Formula & Space group & System & Theory & Remark & E$_{seg}$ per Al atom (bulk → relaxed cleavage surface, negative values weaken cohesion) [eV] & Relative change in relaxed work of separation with respect to the pure crystal [%] \\
\hline
Cu (copper) & No. 225 & cleavage fracture on a (111) plane decorated with Al_Cu substitutional defects, Γ_Al = 4.52 nm⁻² (1 per 4 primitive 2D cells), cell charge q = 0, cleaved between atomic planes spaced by 2.06 Å & r2SCAN+rVV10 on r2SCAN geometries & the same calculation in r2SCAN missed its lab check & -0.29 & -5.7 \\